## tetragonal SnPd7Te2 (I4/mmm)
r²SCAN results
Re εr at 633 nm wavelength: -7.7
ε2 at 633 nm: 11

## orthorhombic Sc2LiTe3 (Immm)
r²SCAN+rVV10 results
Re εr at 633 nm wavelength: 9.3
ε2 at 633 nm: 2.7

## Sc4Ru2CuZn (R-3m)
r²SCAN results
Re εr at 633 nm wavelength: 1.9
ε2 at 633 nm: 13

## cubic AuCu2Pt (Fm-3m)
r²SCAN results
Re εr at 633 nm wavelength: -9.6
ε2 at 633 nm: 15